Computed values

Task: estimate the DFT (PBEsol) result for a neutral Ca interstitial in Ca2FeIr4Ge3 [P-4m2, No. 115] (30 atoms/cell) (remark: not the ground state).
Answer: greatest distance moved by any host atom 2.682 Å

Task: estimate the r2SCAN meta-GGA result for a neutral interstitial O atom in TaW4N5 [Cm, No. 8] (30 atoms/cell).
Answer: greatest distance moved by any host atom 0.552 Å

Q: What does r2SCAN meta-GGA give for a neutral interstitial N atom in Hf2Pd2Cu2InGa [P-4m2, No. 115] (32 atoms/cell)?
A: The greatest distance moved by any host atom is 0.489 Å.

Q: What does r2SCAN meta-GGA give for a neutral Ti-on-Ta antisite (site 1 of 3) in Ti5Ta5W2 [C2/m] (36-atom cell)?
A: The greatest distance moved by any host atom is 0.028 Å.

Task: estimate the r2SCAN meta-GGA result for a neutral Bi interstitial in In2BiTe [R-3m, No. 166] (28 atoms/cell).
Answer: greatest distance moved by any host atom 2.856 Å

Q: What does r2SCAN meta-GGA give for a neutral interstitial O atom in MgIrCu2 [P4/mmm, No. 123] (32 atoms/cell)?
A: The greatest distance moved by any host atom is 0.244 Å.

Task: estimate the r2SCAN meta-GGA result for a neutral Sn interstitial in Sn2Si4C5Ge [P2] (48-atom cell).
Answer: greatest distance moved by any host atom 1.310 Å

Q: What does r2SCAN meta-GGA give for a neutral Co interstitial in half-Heusler NbCoGe (48 atoms/cell)?
A: The greatest distance moved by any host atom is 0.103 Å.

Q: What does r2SCAN meta-GGA give for a neutral H interstitial in Sr3CuSn3 [P-1] (28-atom cell)?
A: The greatest distance moved by any host atom is 0.238 Å.

Q: What does r2SCAN meta-GGA give for a neutral interstitial H atom in Pb4SnS4Se [C2/m, No. 12] (30 atoms/cell)?
A: The greatest distance moved by any host atom is 0.404 Å.

Task: estimate the r2SCAN meta-GGA result for a neutral Ni interstitial in NiCuTe [F-43m] (24-atom cell).
Answer: greatest distance moved by any host atom 0.064 Å

Q: What does r2SCAN meta-GGA give for a neutral vacant Se site (next to 1 Fe and 2 V) in V3FeGaSe8 [R3m, No. 160] (26 atoms/cell) (remark: doubtful: the cells may differ in a second way, such as a distortion that only some of them made, so their differences needn't come from the stated change)?
A: The greatest distance moved by any host atom is 0.441 Å.